DFT results

La4SbS3 in Pmmm
functional: r2SCAN+rVV10
real part of the dielectric constant at a wavelength of 633 nm: 1.9
imaginary part of the relative permittivity at 633 nm: 3.1